* 211 MAX phase Zr2AlC, dilute-limit Ga incorporation: r²SCAN Ga solution enthalpy at saturation 0.11 eV, ΔV per Ga atom -0.6 Å3